| compound | symmetry | theory | result |
|---|---|---|---|
| NaAgHfCl6 | P-31c | r2SCAN+rVV10 shifted to the HSE06 gap | RI (long-wavelength limit) 1.82; electronic contribution to the dielectric constant 3.30; real refractive index (589 nm) 1.85; Δn (long-wavelength limit) 0.027; birefringence at a wavelength of 589 nm 0.031; νd 31 |
| double perovskite cesium sodium yttrium chloride | - | r2SCAN+rVV10 shifted to the HSE06 gap | RI (long-wavelength limit) 1.67; electronic contribution to the dielectric constant 2.80; real refractive index (589 nm) 1.70; νd 46; direct absorption onset at α = 1 μm⁻¹ 6.69 eV; calculated blueshift of the absorption onset from the bandgap 0.17 eV |
| NaTlBaCl6 | P312 | r2SCAN+rVV10 shifted to the HSE06 gap | RI (long-wavelength limit) 1.76; electronic contribution to the dielectric constant 3.11; real refractive index (589 nm) 1.81; Δn (long-wavelength limit) 0.005; birefringence at a wavelength of 589 nm 0.006; νd 22 |
| Cs3EuF7 | Cm | r2SCAN shifted to the HSE06 gap | RI (long-wavelength limit) 1.76; electronic contribution to the dielectric constant 3.11; real refractive index (589 nm) 1.57; Δn (long-wavelength limit) 0.123; birefringence at a wavelength of 589 nm 0.183; direct absorption onset at α = 1 μm⁻¹ 0.85 eV |
| CsRbEu2Bi2 | P4mm | r2SCAN+rVV10 shifted to the HSE06 gap | RI (long-wavelength limit) 2.57; electronic contribution to the dielectric constant 6.59; real refractive index (589 nm) 2.61; Δn (long-wavelength limit) 0.123; birefringence at a wavelength of 589 nm 0.026; direct absorption onset at α = 1 μm⁻¹ 1.38 eV |
| CoSb3(PO4)6 | P1 | r2SCAN+U shifted to the HSE06 gap | RI (long-wavelength limit) 1.68; electronic contribution to the dielectric constant 2.82; real refractive index (589 nm) 1.71; Δn (long-wavelength limit) 0.031; birefringence at a wavelength of 589 nm 0.041; νd 31 |
| SrCaMn2O6 | Pmc21 | r2SCAN+U shifted to the HSE06 gap | RI (long-wavelength limit) 2.61; electronic contribution to the dielectric constant 6.80; real refractive index (589 nm) 2.99; Δn (long-wavelength limit) 0.009; birefringence at a wavelength of 589 nm 0.022; direct absorption onset at α = 1 μm⁻¹ 2.42 eV |
| Rb2TiCl5F | I4mm | r2SCAN+rVV10 shifted to the HSE06 gap | RI (long-wavelength limit) 1.81; electronic contribution to the dielectric constant 3.26; real refractive index (589 nm) 1.87; Δn (long-wavelength limit) 0.066; birefringence at a wavelength of 589 nm 0.084; νd 16 |